HgRhF6 (space group R-3), Au substituting for Hg, 1 in 4 | PBE0 | total spin magnetic moment of the cell: 5 Bohr magnetons | maximum local spin moment: 0.900 Bohr magnetons
TaVW4 (space group P4/mmm, No. 123), (110) facet, film 8.9 angstroms in thickness | PBEsol | mean density of states in a window of roughly ±0.2 eV centred on EF: 0.731 states/eV per atom
ZrSn3SSe7 (space group P1, No. 1), neutral S on the Se site (SSe) (site 1 of 7), simulation box of 24 atoms | GW (G0W0@r2SCAN) (remark: doubtful) | calculated largest gap near EF: 0.537 eV | calculated HOMO-LUMO gap: 0.537 eV
Y2NBi, (100) film, ≈11-Å-thick layer with the outermost Y substituted by Lu, indices in the ordered crystal's lattice basis | r2SCAN | electron work function: 3.43 eV
SrPd2P4 (space group I4/mmm), (100) surface, 10.3 Å film | mBEEF | mean density of states in a window of roughly ±0.2 eV centred on EF: 0.132 states/eV per atom
BeP2 (space group C2/c), Al substituting for Be (site 1 of 2), 1 in 8 | MACE-MPA-0 (machine-learned potential) | substitution energy: 0.34 eV
Rb2LiIrH6 (space group P-3m1, No. 164), (11-20) facet, film 5.9 angstroms in thickness | HSEsol+SOC | calculated direct gap Eg,dir: 3.173 eV
Hf2Co12P7 (space group P-6, No. 174), neutral P vacancy (VP) (site 1 of 3), simulation box of 42 atoms | r2SCAN | average outward breathing displacement of the defect's nearest neighbours: -0.092 Å | maximum host-atom displacement: 0.099 Å
Mg6Ir2Ag (space group P-3m1, No. 164) | HISS | mean density of states in a window of roughly ±0.2 eV centred on EF: 0.354 states/eV per atom
Sc4Al2As5Se (space group P1, No. 1) | MACE-MPA-0 (machine-learned potential) | isotropic aggregate VS: 3.007 km s⁻¹ | θD from elastic constants: 365.3 K
ZrTa2Al4 (space group I4/mmm), neutral Al-on-Zr antisite, 28-atom cell | BLYP | mean density of states in a window of roughly ±0.4 eV centred on EF: 0.471 states/eV per atom
TiPt7 (space group I4/mmm, No. 139), (100) facet, film 7.8 angstroms in thickness | r2SCAN | electron work function: 5.27 eV
TaVSi (space group Pnma, No. 62), (001) facet, film 3.9 angstroms in thickness | r2SCAN | surface energy: 2.97 J/m²
CuRhF6 (space group R-3), Bi substituting for Rh, 1 in 4 | r2SCAN | a-axis lattice constant: 4.897 Å | cell length c: 14.02 Å | doped-site bond distance d_avg, averaged over the 6 nearest neighbours: 2.238 Å | change in cell volume per atom: 6.053 %
Ba3Ca3As4P2 (space group R32, No. 155) | evGW@r2SCAN | calculated VBM–CBM gap: 1.07 eV
Ta3Al2C (space group P4132), Ge substituting for C, 1 in 4 | r2SCAN | substitution energy: 3.40 eV
chalcopyrite ZnSiAs2, substitutional Te impurity at the As site (TeAs), with 25% tellurium | PBEsol | calculated HOMO-LUMO gap: 0.000 eV
Y2RuNi3Si4 (space group P-4m2, No. 115), substitutional Ag impurity at the Ni site (AgNi) (4-fold site), substitution level 1/12 | PBEsol | substitution energy: 1.30 eV
TaW2 (space group I4/mmm, No. 139), substitutional Ti impurity at the W site (TiW), substitution level 1/18 | HSE06 | mean density of states in a window of roughly ±0.4 eV centred on EF: 0.507 states/eV per atom
BaO (space group P6_3/mmc, No. 194), (10-10) facet, film 7.8 angstroms in thickness | r2SCAN+D3(BJ)-ATM | surface energy: 0.56 J/m²
CeC2, (110) film, around 10 angstroms thick, outermost cerium swapped out for strontium | vdW-DF2 | mean density of states in a window of roughly ±0.2 eV centred on EF: 1.041 states/eV per atom | spin polarisation near the Fermi level: 49.09 % | maximum local spin moment: 0.440 Bohr magnetons
ordered Sn0.125Ge0.4375Si0.4375 (space group Pm, No. 6), substitutional Pb impurity at the Sn site (PbSn) (next to 3 Ge and 1 Si), substitution level 1/4 | HSE06 (remark: doubtful: it includes the strain energy of another functional's geometry) | substitution energy: 0.69 eV
Ba3Sr3As4P2 (space group P-62m), neutral As-on-P antisite, 36-atom cell | r2SCAN | calculated largest gap near EF: 0.605 eV | calculated HOMO-LUMO gap: 0.605 eV
Ti3Co4Cu (space group R-3m, No. 166), substitutional Fe impurity at the Co site (FeCo) (next to 6 Co, 3 Cu and 5 Ti), substitution level 1/16 | PET-OMat-S (machine-learned potential) | substitution energy: 0.22 eV
Hf2RePt (space group Cmmm, No. 65) | LDA | mean density of states in a window of roughly ±0.4 eV centred on EF: 0.520 states/eV per atom
ordered Li2RhAl0.25Ga0.75 (space group P-43m, No. 215) | r2SCAN | cell volume per atom: 13.1 Å3/atom
hcp Ag (space group P63/mmc), Li substituting for Ag, 1 in 36 | r2SCAN | substitution energy: -0.46 eV
Ti3AgTe6 (space group R-3), (11-20) surface, 13.1 Å film | HSEsol | calculated VBM–CBM gap: 0.00 eV
Ag2NiGaF8 (space group Cmmm, No. 65), (010) facet, film 11.1 angstroms in thickness | r2SCAN | mean density of states in a window of roughly ±0.2 eV centred on EF: 0.290 states/eV per atom | spin polarisation near the Fermi level: 86.95 % | maximum local spin moment: 1.552 Bohr magnetons
Pt8Ni (space group I4/mmm, No. 139), (001) facet, film 3.9 angstroms in thickness | HSE06 (remark: doubtful: it includes the strain energy of another functional's geometry) | surface energy: 2.01 J/m²
Sc2InS (space group R3m, No. 160), (11-20) facet, film 7.0 angstroms in thickness | HSE06 | electron work function: 2.91 eV
KSrBrI2 (space group Cmcm, No. 63) | PBEsol | G_VRH: 7.01 GPa | modulus of elasticity (Hill average): 18.29 GPa | Poisson's ratio νH in the Hill approximation: 0.305